First-principles data

| crystal | symmetry | theory | average distance from Rb to its 10 nearest neighbors [Å] |
|---|---|---|---|
| RbReN2F2 | C2/c | DFT (PBEsol) | 2.935 |